compound, case, functional, remark, net Ru deposition per ALD cycle at 200 °C [atoms/nm²]
"thermal Ru ALD on the Ru(101̄5) surface with Ru(PhEt)(1,3-CHD) precursor followed by H₂O co-reactant", "doses: 10 Pa for 2 s then 100 Pa for 10 s, with 5 s purges, PhEt: ethylbenzene, chd: 1,3-cyclohexadiene", a mean-field microkinetic model on rev-vdW-DF2 (worse than guessing on published processes), "this model missed its lab check; every site acts as a step edge in the model; the precursor already loosens a ligand as it lands; the model has no sink for the precursor's carbon, so any that stays limits growth; no growth of Ru, with solid RuO2 favoured; that may be false, as this functional puts deposition too far uphill", 0.013